Relaxed structures from a DFT study of these cases:
- Pt on Si's site with added H near the interface of Si4O5N2 on Si(001)
- Pt on Si's site near the interface of Si4O5N2 on Si(001)

They can include metastable forms and reference structures, such as a clean host or a free molecule. Learned potentials proposed many of the starting structures, and made any amorphous part.

A periodic cell (H7N22O54PtSi153, charge +2, net moment 1 μB), relaxed in r2SCAN:
237
Lattice="11.5491 0 0 0 11.5491 0 -0.5436 -0.5228 28.8671" pbc="T T T"
O 10.912 7.305 0.165
O 3.3 11.348 0.34
O 0.388 11.366 0.313
Si 10.29 11.432 0.482
Si 2.194 3.56 0.63
Si 9.293 3.857 0.553
O 5.143 6.032 0.59
Si 4.572 7.546 0.64
Si 4.946 11.275 0.603
Si 5.198 3.285 0.801
Si 9.462 7.458 0.989
Si 2.268 7.599 0.993
Si 1.837 11.368 1.117
Si 9.548 1.805 1.803
O 5.548 8.089 1.831
Si 9.535 9.591 1.947
Si 5.465 5.243 2.028
Si 1.783 5.537 2.011
Si 5.486 1.474 2.14
Si 1.823 1.851 2.24
Si 9.368 5.529 2.218
Si 5.526 9.675 2.288
Si 1.804 9.423 2.374
Si 7.581 1.738 3.258
Si 11.333 1.879 3.403
Si 7.382 5.619 3.402
Si 11.391 5.57 3.409
Si 7.608 9.672 3.384
Si 3.636 5.563 3.487
Si 11.318 9.481 3.497
Si 3.689 1.739 3.619
Si 3.669 9.581 3.73
Si 7.481 3.672 4.723
Si 7.484 7.627 4.688
Si 11.345 -0.083 4.777
Si 7.572 -0.047 4.812
Si 11.343 7.514 4.794
Si 3.681 3.703 4.913
Si 11.355 3.727 4.856
Si 3.687 7.519 4.86
Si 3.63 -0.09 5.047
Si 9.39 7.554 6.115
Si 1.648 -0.089 6.24
Si 5.648 -0.099 6.211
Si 9.459 -0.08 6.188
Si 1.724 3.703 6.223
Si 5.632 3.694 6.202
Si 9.389 3.729 6.156
Si 1.719 7.554 6.164
Si 5.629 7.576 6.165
Si 5.629 5.65 7.536
Si 9.395 5.662 7.533
Si 1.693 9.494 7.513
Si 5.602 9.503 7.532
Si 9.424 9.497 7.49
Si 1.7 1.806 7.6
Si 5.609 1.794 7.58
Si 9.426 1.823 7.559
Si 1.724 5.651 7.561
Si 3.633 9.522 8.843
Si 3.661 1.792 8.896
Si 7.511 1.784 8.94
Si 11.333 1.822 8.936
Si 3.68 5.657 8.891
Si 7.506 5.664 8.945
Si 11.334 5.663 8.909
Si 7.518 9.512 8.895
Si 11.335 9.51 8.875
Si 3.634 -0.132 10.241
Si 3.668 3.711 10.246
Si 3.633 7.622 10.22
Si 7.497 -0.146 10.311
Si 11.324 -0.126 10.261
Si -0.19 3.734 10.282
Si 7.508 3.712 10.265
Si 7.501 7.622 10.284
Si 11.349 7.62 10.252
Si 1.714 -0.102 11.603
Si 5.518 -0.136 11.644
Si 1.759 3.713 11.623
Si 5.584 3.713 11.613
Si 9.424 3.67 11.608
Si 1.731 7.606 11.621
Si 9.442 7.628 11.621
Si 5.524 7.693 11.609
Si 9.43 -0.14 11.671
Si 9.475 5.636 12.838
Si 5.544 5.723 12.835
Si 1.721 1.791 13.019
Si 5.559 1.782 12.994
Si 9.435 1.776 13.035
Si 1.747 5.648 12.955
Si 1.843 9.569 12.986
Si 9.424 9.508 13.063
Si 5.492 9.574 13.129
Si 7.513 5.785 14.049
Si -0.215 5.461 14.247
Si 3.703 5.71 14.282
Si -0.19 1.723 14.423
Si 7.477 1.715 14.364
Si 3.654 1.815 14.382
Si -0.128 9.445 14.382
Si 7.492 9.623 14.532
Pt 3.591 9.336 14.577
Si 7.343 3.846 15.265
Si -0.122 7.389 15.521
Si 7.52 7.543 15.611
Si 3.614 3.817 15.737
Si -0.193 -0.222 15.794
Si 3.732 -0.118 15.754
Si -0.267 3.622 15.819
Si 7.622 -0.022 16.048
H 4.388 8.984 16.048
Si 3.8 7.362 16.06
Si 9.071 3.858 16.748
Si 5.65 4.381 16.796
Si 9.493 7.087 16.79
Si 1.745 0.112 17.02
H 1.834 1.614 16.985
Si 5.844 6.699 17.02
Si 1.644 6.88 16.972
Si 1.701 4.351 17.069
Si 5.586 -0.071 17.303
N 9.297 5.425 17.413
Si 9.684 -0.051 17.482
O 8.314 2.74 17.756
O 5.354 10.075 18.18
O 6.044 3.895 18.343
O 1.331 7.845 18.257
N 5.657 1.307 18.416
N 9.785 7.623 18.422
O 10.246 1.109 18.523
O 1.992 3.679 18.536
O 9.474 10.216 18.452
Si 6.921 2.552 18.6
O 6.322 6.891 18.562
Si 9.719 5.993 18.959
Si 1.854 -0.079 19.375
Si 9.393 8.925 19.432
O 11.158 5.434 19.454
O 3.413 8.643 19.539
Si 4.432 9.912 19.541
N 3.571 -0.127 19.598
Si 1.807 8.361 19.716
Si 4.551 1.295 19.791
N 1.054 1.464 19.931
Si 7.169 7.027 19.939
Si 10.873 1.312 20.031
Si 1.936 3.015 20.027
N 7.809 8.64 20.02
O 7.434 2.271 20.093
N 8.515 5.897 20.142
N 1.196 9.978 20.078
N 3.496 2.5 20.56
O 1.373 7.08 20.694
O 7.57 -0.331 20.8
Si 0.46 5.679 20.826
O 10.38 9.017 20.767
O 5.419 9.68 20.796
O 10.602 -0.016 20.899
O 10.161 2.498 20.882
O 1.339 4.27 20.963
H 6.168 6.812 20.982
Si 7.021 9.72 21.073
Si 7.068 1.154 21.236
Si -0.103 10.19 21.196
N 5.385 1.14 21.337
Si 9.035 5.623 21.753
N 10.768 5.848 22.038
H 2.922 0.503 22.082
Si 3.897 1.597 22.073
O 8.631 4.135 22.235
Si 9.27 2.656 22.259
O 8.021 1.627 22.45
O 8.116 6.684 22.564
O 7.319 9.256 22.606
O 0.53 10.385 22.682
Si 7.237 7.803 23.323
O 5.648 7.417 23.368
O 10.207 2.436 23.544
O 3.96 2.044 23.639
Si 10.974 6.158 23.726
H 1.259 4.712 23.759
O 10.809 7.744 24.069
Si 1.013 10.897 24.173
H 7.08 4.375 24.339
N 0.875 5.464 24.317
O 3.23 8.097 24.335
O 2.525 -0.069 24.364
O 9.657 5.531 24.463
O 0.072 0.563 24.656
Si 4.708 7.514 24.683
Si 3.588 1.04 24.908
Si 10.496 1.676 24.937
N 7.843 7.745 24.925
N 0.881 9.489 25.129
N 7.114 4.952 25.168
Si 8.392 6.082 25.318
Si 10.909 8.759 25.338
O 4.922 0.277 25.419
O 4.598 6.032 25.373
O 9.792 9.922 25.419
Si 2.201 8.51 25.542
O 9.208 0.934 25.585
N 5.383 8.625 25.816
O 10.989 2.807 25.97
Si 1.357 5.561 25.97
Si 7.065 8.835 26.029
N 7.277 10.557 26.018
O 3.033 1.954 26.125
Si 5.734 5.152 26.158
O 1.817 7.088 26.226
Si 8.905 11.027 26.221
O 2.48 4.479 26.404
Si 5.943 -0.073 26.643
O 10.877 7.925 26.72
O 2.961 9.393 26.654
N 5.099 3.676 26.785
N 8.871 6.154 26.947
Si 3.406 3.29 26.996
N 0.011 5.269 27.017
Si 4.457 9.111 27.16
O 6.504 1.302 27.299
Si -0.397 3.63 27.339
O 6.289 6.037 27.417
Si 10.459 6.522 27.424
O 7.454 8.389 27.552
O 9.232 11.03 27.82
Si 6.086 2.759 27.905
Si 7.622 6.801 27.937
N 5.101 10.552 27.877
O 0.72 2.83 28.186
O 4.379 7.907 28.221
O 9.899 3.608 28.332
O 7.429 3.463 28.468
H 1.197 7.337 28.513
N 3.191 2.985 28.723

A periodic cell (H7N22O54PtSi153, charge +2, net moment 1 μB), relaxed in r2SCAN:
237
Lattice="11.5491 0 0 0 11.5491 0 -0.5436 -0.5228 28.8671" pbc="T T T"
O 10.916 7.299 0.161
O 3.31 11.344 0.347
O 0.398 11.363 0.317
Si 9.297 3.853 0.55
Si 10.3 11.429 0.487
Si 2.197 3.562 0.636
O 5.157 6.032 0.595
Si 4.583 7.545 0.645
Si 4.956 11.274 0.609
Si 5.199 3.286 0.804
Si 9.468 7.455 0.988
Si 2.279 7.598 0.996
Si 1.847 11.367 1.122
Si 9.56 1.803 1.804
O 5.56 8.088 1.836
Si 5.478 5.241 2.032
Si 1.796 5.537 2.015
Si 9.547 9.587 1.951
Si 5.499 1.475 2.142
Si 1.836 1.849 2.244
Si 9.382 5.525 2.216
Si 5.54 9.673 2.293
Si 1.818 9.421 2.378
Si 7.596 1.737 3.262
Si 11.347 1.88 3.404
Si 7.399 5.613 3.408
Si 11.405 5.573 3.408
Si 7.623 9.67 3.389
Si 3.65 5.563 3.493
Si 11.331 9.48 3.5
Si 3.704 1.739 3.623
Si 3.682 9.58 3.734
Si 7.507 3.669 4.734
Si 7.505 7.623 4.693
Si 11.364 -0.083 4.777
Si 7.59 -0.049 4.816
Si 11.363 7.513 4.795
Si 3.703 3.701 4.917
Si 11.38 3.729 4.852
Si 3.705 7.517 4.864
Si 3.648 -0.091 5.05
Si 9.414 7.556 6.121
Si 1.665 -0.088 6.243
Si 5.666 -0.1 6.214
Si 9.48 -0.08 6.19
Si 1.745 3.705 6.225
Si 5.653 3.692 6.207
Si 9.426 3.73 6.161
Si 1.737 7.556 6.168
Si 5.648 7.574 6.168
Si 5.652 5.649 7.54
Si 9.428 5.664 7.538
Si 1.717 9.496 7.517
Si 5.626 9.5 7.535
Si 9.456 9.499 7.495
Si 1.725 1.808 7.603
Si 5.634 1.79 7.585
Si 9.47 1.823 7.563
Si 1.747 5.651 7.564
Si 3.655 9.522 8.846
Si 3.682 1.792 8.9
Si 7.551 1.802 8.925
Si 3.701 5.656 8.895
Si 7.535 5.668 8.942
Si 11.365 5.663 8.924
Si 7.548 9.514 8.89
Si 11.366 9.51 8.892
Si 11.373 1.804 8.959
Si 3.672 -0.133 10.245
Si 3.682 3.71 10.249
Si 3.662 7.622 10.223
Si -0.157 -0.147 10.308
Si 7.563 -0.125 10.277
Si -0.177 3.725 10.287
Si 7.52 3.721 10.266
Si -0.166 7.625 10.272
Si 7.536 7.623 10.276
Si 5.599 -0.078 11.583
Si 1.768 3.682 11.622
Si 5.593 3.745 11.619
Si 9.432 3.668 11.611
Si 9.469 7.625 11.628
Si 5.564 7.717 11.592
Si 1.801 -0.153 11.677
Si 9.47 -0.143 11.676
Si 1.775 7.587 11.651
Si 9.468 5.632 12.843
Si 5.525 5.76 12.843
Si 1.723 5.611 12.95
Si 1.738 1.775 13.039
Si 5.572 1.807 12.984
Si 9.435 1.775 13.042
Si 5.552 9.655 13.04
Si 1.897 9.498 13.094
Si 9.464 9.505 13.071
Si 7.501 5.811 14.046
Si -0.232 5.427 14.256
Si 3.658 5.704 14.277
Si -0.195 1.687 14.422
Si 7.471 1.743 14.373
Si 3.676 1.821 14.391
Si -0.094 9.407 14.423
Si 7.522 9.654 14.514
Pt 3.808 9.316 14.581
Si 7.303 3.884 15.271
Si -0.133 7.338 15.546
Si 7.506 7.578 15.598
Si 3.746 -0.122 15.74
Si 3.57 3.822 15.743
Si -0.179 -0.244 15.809
Si 11.242 3.573 15.82
Si 7.628 -0.005 16.048
Si 3.635 7.331 16.072
H 2.99 8.892 16.057
Si 9.033 3.854 16.747
Si 5.591 4.435 16.795
Si 9.465 7.079 16.789
Si 1.77 0.124 17.014
H 1.807 1.626 16.987
Si 1.576 6.739 17.037
Si 5.794 6.798 16.992
Si 1.631 4.284 17.087
Si 5.591 -0.075 17.309
N 9.278 5.417 17.413
Si 9.684 -0.058 17.484
O 8.27 2.741 17.756
O 5.343 10.077 18.187
O 6.007 3.924 18.327
O 1.305 7.777 18.28
N 5.625 1.313 18.415
N 9.763 7.616 18.419
O 10.229 1.107 18.528
O 1.968 3.619 18.546
O 6.294 6.928 18.535
O 9.464 10.211 18.453
Si 6.876 2.573 18.598
Si 9.7 5.988 18.957
Si 1.839 -0.098 19.371
Si 9.38 8.918 19.431
O 11.137 5.429 19.458
O 3.397 8.63 19.528
Si 4.416 9.9 19.544
N 3.553 -0.143 19.611
Si 1.791 8.334 19.718
Si 4.527 1.282 19.8
N 1.034 1.434 19.949
Si 7.145 7.034 19.922
Si 10.854 1.292 20.04
Si 1.911 2.985 20.044
N 7.793 8.641 20.017
O 7.386 2.293 20.095
N 8.488 5.897 20.134
N 1.177 9.955 20.065
N 3.474 2.484 20.575
O 1.365 7.062 20.716
O 7.547 -0.326 20.785
Si 0.441 5.666 20.832
O 10.367 8.997 20.767
O 5.403 9.665 20.797
O 10.579 -0.04 20.9
O 10.141 2.481 20.887
O 1.312 4.25 20.966
H 6.14 6.809 20.959
Si 7.007 9.723 21.069
Si 7.044 1.158 21.23
Si -0.115 10.171 21.193
N 5.364 1.125 21.343
Si 9.011 5.622 21.747
N 10.745 5.841 22.036
H 2.907 0.488 22.097
Si 3.88 1.583 22.083
O 8.611 4.133 22.227
Si 9.25 2.653 22.261
O 8 1.624 22.445
O 8.097 6.685 22.559
O 7.312 9.262 22.603
O 0.532 10.369 22.674
Si 7.228 7.808 23.321
O 5.64 7.424 23.368
O 3.948 2.037 23.646
O 10.182 2.44 23.551
Si 10.961 6.154 23.723
H 1.236 4.699 23.758
O 10.8 7.741 24.066
Si 1.008 10.888 24.165
H 7.071 4.376 24.338
N 0.864 5.46 24.311
O 3.225 8.101 24.337
O 2.518 -0.077 24.373
O 9.645 5.528 24.461
O 0.061 0.557 24.628
Si 4.703 7.518 24.684
Si 3.581 1.033 24.916
Si 10.493 1.672 24.934
N 7.836 7.747 24.923
N 0.875 9.485 25.128
N 7.105 4.953 25.168
Si 8.383 6.083 25.318
Si 10.903 8.754 25.336
O 4.919 0.273 25.422
O 4.593 6.036 25.376
O 9.788 9.918 25.421
Si 2.195 8.507 25.545
O 9.212 0.932 25.597
N 5.379 8.628 25.818
O 11.011 2.794 25.966
Si 1.351 5.555 25.964
Si 7.061 8.836 26.031
N 7.277 10.558 26.022
O 3.03 1.947 26.135
Si 5.728 5.153 26.16
O 1.812 7.082 26.221
Si 8.905 11.023 26.228
O 2.475 4.472 26.398
Si 5.942 -0.073 26.646
O 10.876 7.919 26.717
O 2.955 9.386 26.662
N 5.095 3.677 26.787
N 8.867 6.153 26.946
Si 3.403 3.288 26.998
N 0.007 5.262 27.012
Si 4.454 9.112 27.164
O 6.503 1.304 27.299
Si -0.395 3.622 27.335
O 6.286 6.038 27.417
Si 10.457 6.515 27.42
O 7.452 8.388 27.553
O 9.237 11.021 27.826
Si 6.083 2.76 27.908
Si 7.62 6.801 27.938
N 5.101 10.552 27.88
O 0.715 2.831 28.199
O 4.386 7.908 28.226
O 9.887 3.593 28.309
O 7.423 3.464 28.48
H 1.207 7.329 28.516
N 3.191 2.988 28.726

A periodic cell (H7N22O54PtSi153, charge -1), relaxed in r2SCAN:
237
Lattice="11.5491 0 0 0 11.5491 0 -0.5436 -0.5228 28.8671" pbc="T T T"
O 10.906 7.295 0.157
O 3.291 11.339 0.318
O 0.386 11.365 0.298
Si 10.29 11.43 0.497
Si 9.294 3.847 0.571
O 5.137 6.031 0.595
Si 4.934 11.258 0.624
Si 2.188 3.566 0.661
Si 4.561 7.543 0.653
Si 5.188 3.289 0.834
Si 9.462 7.455 1
Si 2.26 7.6 1.016
Si 1.835 11.365 1.122
Si 9.547 1.798 1.818
O 5.539 8.083 1.84
Si 5.457 5.245 2.044
Si 1.777 5.537 2.026
Si 9.537 9.59 1.957
Si 5.469 1.462 2.142
Si 1.821 1.839 2.241
Si 9.365 5.526 2.228
Si 5.516 9.674 2.291
Si 1.803 9.436 2.38
Si 7.566 1.735 3.274
Si 11.334 1.874 3.424
Si 7.375 5.619 3.421
Si 11.385 5.574 3.436
Si 7.599 9.667 3.392
Si 3.632 5.572 3.512
Si 11.321 9.472 3.516
Si 3.679 1.736 3.641
Si 3.67 9.58 3.745
Si 7.471 3.668 4.747
Si 7.475 7.626 4.711
Si 7.56 -0.053 4.828
Si 11.338 -0.087 4.796
Si 11.332 7.518 4.82
Si 3.672 3.701 4.926
Si 11.348 3.722 4.876
Si 3.675 7.527 4.882
Si 3.616 -0.089 5.062
Si 9.381 7.558 6.146
Si 5.632 -0.108 6.234
Si 9.45 -0.088 6.208
Si 5.615 3.692 6.229
Si 9.38 3.727 6.188
Si 1.711 7.555 6.197
Si 5.616 7.575 6.195
Si 1.642 -0.098 6.268
Si 1.717 3.703 6.251
Si 9.41 9.499 7.531
Si 1.691 1.8 7.626
Si 5.592 1.785 7.605
Si 9.417 1.811 7.59
Si 5.615 5.648 7.568
Si 1.715 5.653 7.592
Si 9.383 5.669 7.564
Si 1.681 9.492 7.555
Si 5.583 9.499 7.569
Si 3.646 1.773 8.936
Si 3.665 5.672 8.936
Si 11.324 5.672 8.944
Si 3.618 9.517 8.898
Si 7.499 9.512 8.935
Si 11.325 9.505 8.922
Si 7.494 1.774 8.966
Si 11.329 1.8 8.974
Si 7.491 5.678 8.977
Si 3.612 -0.141 10.309
Si 11.343 -0.14 10.328
Si 3.661 3.707 10.263
Si 7.51 3.713 10.277
Si 11.349 3.728 10.298
Si 3.611 7.625 10.298
Si 7.444 7.628 10.336
Si 11.347 7.619 10.309
Si 7.458 -0.145 10.356
Si 1.746 3.705 11.637
Si 5.589 3.748 11.616
Si 9.421 3.657 11.634
Si 9.406 7.615 11.632
Si 1.719 -0.191 11.717
Si 5.494 -0.163 11.721
Si 9.412 -0.157 11.685
Si 1.707 7.649 11.719
Si 5.492 7.765 11.708
Si 9.45 5.627 12.862
Si 5.51 5.746 12.859
Si 1.735 1.783 13.027
Si 5.576 1.817 12.982
Si 1.739 5.634 12.969
Si 9.449 1.754 13.063
Si 9.349 9.49 13.072
Si 1.858 9.52 13.214
Si 5.337 9.614 13.309
Si 7.484 5.792 14.068
Si -0.229 5.445 14.254
Si 3.678 5.747 14.321
Si -0.224 9.416 14.331
Si -0.16 1.7 14.449
Si 7.482 1.74 14.374
Si 3.679 2.036 14.355
Si 7.439 9.63 14.499
Pt 3.565 9.65 14.954
Si 7.316 3.859 15.301
Si -0.141 7.38 15.52
Si 7.475 7.568 15.621
Si 3.94 0.25 15.746
Si 3.607 3.909 15.734
Si -0.139 -0.28 15.78
Si -0.276 3.598 15.831
Si 3.682 7.473 15.906
Si 7.649 -0.015 16.029
H 4.74 9.426 16.024
H 2.602 0.821 16.671
Si 9.065 3.863 16.751
Si 5.63 4.446 16.827
Si 9.47 7.096 16.756
Si 1.93 10.87 16.812
Si 1.664 6.827 16.923
Si 1.679 4.354 17.048
Si 5.722 6.78 16.972
Si 5.651 0.055 17.339
Si 9.72 -0.066 17.439
N 9.285 5.437 17.398
O 8.325 2.797 17.832
O 1.352 7.774 18.246
O 5.421 10.171 18.189
O 6.047 3.973 18.389
N 9.785 7.63 18.404
O 10.222 1.107 18.504
N 5.723 1.37 18.515
O 2.028 3.624 18.495
O 6.262 6.974 18.531
O 9.498 10.227 18.453
Si 6.935 2.644 18.67
Si 9.711 6.006 18.927
Si 1.893 -0.162 19.234
O 11.136 5.426 19.447
Si 9.409 8.928 19.411
O 3.45 8.65 19.508
Si 4.464 9.929 19.502
N 3.592 -0.114 19.579
Si 1.844 8.32 19.672
Si 4.569 1.303 19.818
N 1.084 1.398 19.794
Si 7.148 7.059 19.88
Si 10.905 1.278 19.976
Si 1.942 2.97 19.972
N 7.821 8.661 20.006
N 1.224 9.936 20.041
N 8.499 5.92 20.115
O 7.434 2.365 20.181
N 3.486 2.489 20.583
O 1.409 7.043 20.682
O 7.568 -0.302 20.809
Si 0.466 5.657 20.795
O 10.396 9.006 20.757
O 5.427 9.691 20.783
O 10.652 -0.034 20.878
O 10.221 2.458 20.876
O 1.317 4.223 20.918
H 6.18 6.84 20.957
Si 7.03 9.738 21.052
Si -0.062 10.166 21.159
Si 7.071 1.184 21.259
N 5.386 1.148 21.384
Si 9.034 5.627 21.712
N 10.773 5.848 22.019
H 2.919 0.483 22.095
Si 3.881 1.589 22.085
Si 9.309 2.643 22.233
O 8.673 4.126 22.196
O 8.059 1.618 22.469
O 8.116 6.661 22.568
O 7.32 9.251 22.589
O 0.564 10.36 22.66
Si 7.239 7.797 23.303
O 5.648 7.412 23.366
O 10.229 2.445 23.544
O 3.927 2.045 23.655
H 1.263 4.718 23.741
Si 10.967 6.151 23.706
O 10.8 7.738 24.059
Si 1.019 10.877 24.154
H 7.076 4.372 24.335
N 0.866 5.455 24.31
O 3.231 8.081 24.334
O 2.525 -0.083 24.382
O 9.657 5.526 24.46
O 0.067 0.54 24.628
Si 4.714 7.506 24.684
Si 3.58 1.036 24.924
Si 10.504 1.665 24.927
N 7.838 7.744 24.911
N 0.881 9.472 25.119
N 7.112 4.945 25.167
Si 8.389 6.08 25.31
Si 10.906 8.747 25.332
O 4.922 0.277 25.422
O 4.603 6.022 25.372
O 9.791 9.911 25.428
Si 2.2 8.493 25.54
O 9.215 0.921 25.574
N 5.38 8.618 25.817
O 11.005 2.777 25.978
Si 1.347 5.543 25.965
Si 7.063 8.831 26.023
N 7.274 10.555 26.019
O 3.03 1.943 26.147
Si 5.735 5.139 26.166
O 1.814 7.07 26.218
Si 8.904 11.021 26.231
O 2.475 4.463 26.392
O 2.961 9.376 26.649
Si 5.934 -0.08 26.657
O 10.881 7.906 26.709
N 5.095 3.669 26.795
N 8.867 6.152 26.938
Si 3.4 3.284 27.02
N 0.002 5.251 27.008
Si 4.456 9.1 27.17
O 6.491 1.298 27.31
Si -0.399 3.611 27.349
O 6.292 6.032 27.414
Si 10.455 6.508 27.422
O 7.457 8.381 27.541
O 9.227 11.031 27.825
Si 6.074 2.753 27.936
Si 7.625 6.796 27.943
N 5.096 10.54 27.88
O 0.719 2.831 28.203
O 4.375 7.886 28.216
O 9.882 3.593 28.318
O 7.427 3.454 28.477
H 1.197 7.321 28.528
N 3.184 2.994 28.735

A periodic cell (H7N22O54PtSi153, charge -2, net moment 1 μB), relaxed in r2SCAN:
237
Lattice="11.5491 0 0 0 11.5491 0 -0.5436 -0.5228 28.8671" pbc="T T T"
O 10.913 7.288 0.154
O 0.399 11.348 0.294
O 3.305 11.318 0.318
Si 10.303 11.415 0.503
Si 9.302 3.837 0.564
O 5.149 6.021 0.588
Si 4.573 7.533 0.65
Si 4.947 11.25 0.629
Si 2.196 3.561 0.663
Si 5.194 3.282 0.83
Si 9.472 7.446 1.003
Si 2.275 7.585 1.018
Si 1.848 11.348 1.12
Si 9.565 1.785 1.812
O 5.566 8.073 1.822
Si 5.474 5.236 2.038
Si 1.796 5.524 2.03
Si 9.556 9.576 1.964
Si 5.486 1.453 2.134
Si 1.841 1.823 2.234
Si 9.383 5.511 2.223
Si 5.538 9.66 2.288
Si 1.82 9.421 2.38
Si 7.585 1.714 3.265
Si 11.357 1.852 3.415
Si 7.394 5.598 3.416
Si 11.405 5.554 3.432
Si 7.619 9.646 3.395
Si 3.655 5.554 3.512
Si 11.342 9.449 3.518
Si 3.699 1.716 3.636
Si 3.693 9.558 3.741
Si 7.496 3.643 4.735
Si 7.502 7.601 4.711
Si 7.586 -0.073 4.824
Si 11.359 7.493 4.819
Si 11.366 11.441 4.79
Si 3.702 3.679 4.922
Si 11.381 3.696 4.862
Si 3.702 7.507 4.881
Si 3.645 11.438 5.058
Si 9.412 7.525 6.144
Si 1.747 3.675 6.244
Si 5.648 3.664 6.223
Si 9.415 3.692 6.16
Si 1.738 7.528 6.196
Si 5.644 7.549 6.194
Si 5.661 11.417 6.231
Si 9.48 11.434 6.2
Si 1.671 11.426 6.264
Si 9.42 5.616 7.54
Si 9.45 9.47 7.523
Si 1.727 1.774 7.623
Si 5.629 1.759 7.604
Si 9.459 1.788 7.573
Si 1.747 5.62 7.587
Si 5.651 5.618 7.563
Si 1.716 9.466 7.551
Si 5.62 9.473 7.566
Si 3.682 1.74 8.935
Si 7.546 1.749 8.949
Si 3.7 5.631 8.929
Si 11.351 5.622 8.928
Si 3.654 9.487 8.893
Si 7.544 9.48 8.923
Si 11.363 9.474 8.921
Si 11.364 1.764 8.967
Si 7.542 5.63 8.956
Si -0.151 -0.172 10.332
Si 3.67 -0.173 10.309
Si 7.527 -0.166 10.329
Si -0.173 3.685 10.296
Si 3.687 3.67 10.269
Si 7.526 3.677 10.276
Si -0.168 7.569 10.284
Si 3.669 7.584 10.281
Si 7.523 7.576 10.3
Si 1.768 3.639 11.644
Si 9.439 3.638 11.623
Si 5.607 3.689 11.634
Si 9.466 7.608 11.639
Si 5.587 7.707 11.648
Si 5.581 -0.191 11.685
Si 9.466 -0.177 11.685
Si 1.745 7.572 11.674
Si 1.782 11.321 11.726
Si 5.529 5.706 12.844
Si 9.474 5.61 12.851
Si 5.56 1.756 13.011
Si 1.758 5.575 12.958
Si 1.764 1.732 13.066
Si 9.446 1.745 13.053
Si 9.453 9.488 13.105
Si 1.925 9.42 13.151
Si 5.464 9.548 13.194
Si 7.505 5.774 14.052
Si -0.214 5.431 14.251
Si 3.691 5.636 14.312
Si -0.182 1.688 14.437
Si 7.48 1.719 14.376
Si -0.1 9.408 14.373
Si 3.688 1.862 14.453
Si 7.506 9.633 14.483
Pt 3.671 9.491 14.732
Si 7.322 3.849 15.291
Si -0.108 7.357 15.531
Si 7.506 7.565 15.59
Si 3.598 3.812 15.75
Si -0.15 -0.256 15.815
Si 3.739 0.017 15.821
Si -0.269 3.593 15.829
Si 3.692 7.419 15.814
H 2.602 9.424 15.947
Si 7.605 -0.019 16.052
Si 9.064 3.855 16.75
Si 9.482 7.088 16.747
Si 5.613 4.442 16.804
Si 1.702 6.817 16.927
Si 5.743 6.794 16.931
Si 1.758 0.321 17.018
H 1.493 1.79 17.128
Si 1.683 4.357 17.074
Si 5.549 0.02 17.302
N 9.286 5.431 17.404
Si 9.687 -0.035 17.455
O 8.312 2.781 17.823
O 1.385 7.808 18.228
O 5.359 10.165 18.223
O 6.043 3.974 18.366
N 9.766 7.639 18.403
O 10.243 1.115 18.541
N 5.673 1.364 18.493
O 6.269 6.977 18.5
O 9.475 10.249 18.467
Si 6.905 2.625 18.64
O 1.983 3.716 18.578
Si 9.696 6.014 18.929
Si 1.844 -0.028 19.336
Si 9.386 8.942 19.405
O 11.12 5.446 19.467
Si 4.424 9.963 19.548
O 3.415 8.685 19.573
N 3.553 -0.086 19.657
Si 1.807 8.38 19.663
Si 4.544 1.332 19.818
Si 7.128 7.072 19.863
Si 10.866 1.325 20.037
N 1.04 1.501 19.99
Si 1.917 3.047 20.049
N 7.798 8.674 20.01
N 1.177 9.999 20.024
N 8.48 5.934 20.117
O 7.402 2.36 20.159
N 3.481 2.54 20.605
O 1.348 7.12 20.688
O 7.555 -0.287 20.825
Si 0.443 5.717 20.81
O 10.367 9.027 20.758
O 5.408 9.713 20.818
O 10.604 0.001 20.929
O 10.139 2.503 20.901
H 6.154 6.848 20.934
O 1.321 4.313 20.996
Si 7.012 9.754 21.058
Si -0.1 10.195 21.156
Si 7.041 1.2 21.255
N 5.363 1.168 21.388
Si 9.008 5.651 21.714
N 10.741 5.878 22.028
H 2.889 0.537 22.12
Si 3.869 1.624 22.091
O 8.623 4.166 22.232
Si 9.246 2.678 22.261
O 7.997 1.655 22.484
O 8.099 6.686 22.573
O 7.314 9.273 22.6
O 0.552 10.356 22.657
Si 7.228 7.821 23.307
O 5.639 7.428 23.369
O 10.172 2.466 23.566
O 3.932 2.064 23.671
H 1.295 4.787 23.699
Si 10.951 6.165 23.709
O 10.786 7.751 24.067
Si 1.007 10.885 24.142
H 7.069 4.395 24.326
N 0.855 5.468 24.305
O 3.224 8.091 24.337
O 2.51 -0.069 24.385
O 9.652 5.537 24.474
O 0.046 0.548 24.604
Si 4.707 7.516 24.686
Si 3.574 1.044 24.923
Si 10.491 1.672 24.929
N 7.829 7.756 24.918
N 0.875 9.485 25.121
N 7.107 4.956 25.166
Si 8.38 6.094 25.312
Si 10.901 8.758 25.337
O 4.91 0.274 25.425
O 4.598 6.031 25.375
O 9.786 9.919 25.433
Si 2.192 8.503 25.541
O 9.214 0.929 25.602
N 5.374 8.626 25.82
O 11.025 2.773 25.976
Si 1.345 5.549 25.957
Si 7.056 8.837 26.032
N 7.271 10.56 26.024
O 3.026 1.946 26.153
Si 5.731 5.147 26.166
O 1.811 7.076 26.217
Si 8.9 11.024 26.242
O 2.474 4.469 26.389
Si 5.928 -0.078 26.656
O 10.881 7.915 26.714
O 2.954 9.383 26.652
N 5.094 3.676 26.794
N 8.863 6.163 26.94
Si 3.399 3.29 27.02
N -0.001 5.255 26.998
Si 4.449 9.104 27.173
O 6.487 1.302 27.302
Si -0.394 3.613 27.343
O 6.292 6.037 27.415
Si 10.455 6.511 27.418
O 7.448 8.386 27.55
O 9.227 11.015 27.834
Si 6.074 2.756 27.933
Si 7.624 6.8 27.949
N 5.098 10.539 27.881
O 0.721 2.84 28.208
O 4.367 7.883 28.21
O 9.878 3.587 28.297
O 7.428 3.449 28.478
H 1.212 7.3 28.528
N 3.188 2.993 28.733
